{"formula": "polar orthorhombic (Pca21) ZrO2 with Al on 6.25% of the cation sites and H on 3.12% of the anion sites", "case": "stress-free, one quasi-random Zr30Al2O62H2 cell, single domain, axis 1 the long one and 3 along the polarization as counted from fluorite", "xc": "DFT-PBEsol", "remark": "not checked against measurements", "e33 [C/m2]": -1.93, "e31 [C/m2]": -1.64, "e32 [C/m2]": -1.87, "e15 [C/m2]": -0.26, "e24 [C/m2]": 0.80}
{"formula": "Sr,Mo-codoped polar orthorhombic HfO2 (Pca2₁) with 3.12% Sr and 3.12% Mo on the cation sites", "case": "zero external stress, one Hf30SrMoO64 SQS supercell, one domain, index 1 for the long axis and 3 for the polar axis, pointing along P relative to fluorite", "xc": "r²SCAN+rVV10", "remark": "not checked against measurements", "e33 [C/m2]": -1.54, "e31 [C/m2]": -2.20, "e32 [C/m2]": -1.62, "e15 [C/m2]": -0.29, "e24 [C/m2]": 0.69}
{"formula": "Zn,W-codoped polar orthorhombic Hf0.5Zr0.5O2 (Pca2₁) with 3.12% Zn and 3.12% W on the cation sites", "case": "zero external stress, one Hf15Zr15ZnWO64 SQS supercell, one domain, index 1 for the long axis and 3 for the polar axis, pointing along P relative to fluorite", "xc": "DFT-PBEsol", "remark": "not checked against measurements", "e33 [C/m2]": -1.53, "e31 [C/m2]": -2.02, "e32 [C/m2]": -1.68, "e15 [C/m2]": -0.30, "e24 [C/m2]": 0.67}
{"formula": "Pca21-phase Hf0.5Zr0.5O2 doped with 6.25% Gd and 3.12% Ge (cation-site basis) and containing 1.56% compensating O vacancies (O-site basis)", "case": "zero external stress, one Zr15Hf14Gd2GeO63 SQS supercell, one domain, index 1 for the long axis and 3 for the polar axis, pointing along P relative to fluorite", "xc": "DFT-PBEsol", "remark": "not checked against measurements; functionals disagree widely", "e33 [C/m2]": -1.19}